DFT results

According to SevenNet-l3i5 (machine-learned potential), CaCdF4 (space group #12) has a G_VRH of 31.17 GPa, a Hill Young's modulus EH of 83.60 GPa, a VRH Poisson's ratio of 0.341, a speed of sound (longitudinal, polycrystalline) of 5.332 km/s, a polycrystalline shear wave velocity of 2.619 km/s and a Debye temperature ΘD from the average sound velocity of 364.1 K. According to PET-OMat-S (machine-learned potential), the (11-20) surface of Ta2GaC MAX phase (space group P63/mmc) (7.7 Å film) has a surface formation energy of 2.49 J m-2. At the MACE-MPA-0 (machine-learned potential) level, SiGe2N4 (space group #122) shows a heat of formation of -0.37 eV atom⁻¹. According to r2SCAN, a (010) slab of FeNiB2 (space group #26) (slab thickness = 11.7 Å) (remark: doubtful) has an electron work function of 5.17 eV. At the PBE level, Sn3PtSe8 (space group #166) shows a computed band gap of 0.35 eV. At the MACE-MPA-0+D3(BJ) (machine-learned potential) level, a nanosheet of WSTe (space group #186) (1 layer thick) shows a cleavage energy Ecl of 0.70 J m-2. According to LDA, a (100) slab of Sc3CoC4 (space group #71) (slab thickness = 8.4 Å) has a surface formation energy of 2.60 J m-2. According to AM05, the (110) surface of NbBi (space group I41md) (8.2 Å film) has an electron work function of 3.79 eV.